| Formula | Method | Remark | Complex binding energy for neutral defects (positive = bound) [eV] |
|---|---|---|---|
| Ti on Mo's site beside a vacancy of Te in free-standing monolayer 2H-MoTe2 | r2SCAN+rVV10 | not checked against measurements | 0.46 |
| vacancy of In beside an adatom of H in free-standing monolayer InSe | rev-vdW-DF2 | not checked against measurements | 2.19 |